Computed values

[CAM-B3LYP] Pb3SnSe3Te in #38 (remark: doubtful: the run may have ended in a false, metastable or unconverged electronic or spin state): theoretical smallest direct gap = 0.599 eV